DFT results

At the optPBE-vdW level, Y substituting for Zr in MgZrNb2O8 in P2 (1 in 4) (remark: doubtful: it includes the strain energy of another functional's geometry) shows a substitutional energy of 1.99 eV. At the MACE-MPA-0+D3(BJ) (machine-learned potential) level, Ga replacing Be in BeHgS2 in No. 115 (1 in 8) shows a substitutional energy of 0.85 eV.